Simulation summary

HfZrO4 (Pc), fluorine-scandium pair (FO–ScHf), polar orthorhombic phase, Hf and Zr in alternate (001) planes, charge -1, spin 1/2, on the O site with 2 Hf and 1 Zr at a mean 2.11 Å, about C1 symmetry, nucleus: Zr with 7 O at 2.06 to 2.26 Å, 3.52 Å from the atom with the most spin | PBEsol on HSE06 geometries (remark: hardly checked against measurements for such a metal; the orbital term is left out, and may be large; the isotropic part lacks core polarization) | axial ⁹¹Zr hyperfine coupling b (A∥ = a + 2b) 1.58 MHz
m-ZrO2, germanium-nitrogen pair (GeZr–NO), charge 0, spin 1/2, on the O site with 3 Zr at a mean 2.09 Å, about C1 symmetry, nucleus: Zr with 6 O at 2.03 to 2.27 Å and 1 N at 2.28 Å, 2.28 Å from the atom with the most spin | DD-PBE0 on HSE06 geometries (remark: this charge is never the stable one; the isotropic part lacks core polarization) | axial ⁹¹Zr hyperfine coupling b (A∥ = a + 2b) 0.85 MHz